We ran DFT (r2SCAN) on HfTiNb (C2/m) and found that its Hf-5d N(EF) per eV per Hf atom is 0.78, its Ti-3d N(EF) per eV per Ti atom is 1.15 and its Nb-4d N(EF) per eV per Nb atom is 0.84.
When RbNaBeBr4 (P21/m) is calculated with r2SCAN+rVV10, the hull distance is 6 meV per atom, the crystal binding energy relative to isolated atoms is 3.29 eV/atom and the density ρ is 3.59 g/cm3.